DFT results

La5S6 (C2/m) by r2SCAN+rVV10 => bare Drude plasma energy 3.60 eV, minimum principal-axis bare plasma energy ħω_p,min 3.21 eV, lowest plasmon frequency 1.71 eV, spectral width of the transmission window above the plasmon 0.25 eV, solar absorptance at zero transmittance 61 %, T_lum (film thickness 10 nm) 82 %